Simulation summary

| Crystal | Case | Functional | Wiberg bond order from Hf to the ligand's phosphoryl O | Lowest Wiberg bond order from Hf to hydroxide | Highest Wiberg bond order from Hf to hydroxide | Wiberg bond order from Hf to water |
|---|---|---|---|---|---|---|
| [Hf(HPO4)(OH)4(H2O)]2- in aqueous media | octahedral, singlet, ligand bound by 1 phosphoryl O, protonated at phosphoryl O; ligand, in any protonation state: phosphate | ωB97M-V/SMD//B3LYP-D4 with no outer waters | 0.54 | 0.58 | 0.79 | 0.29 |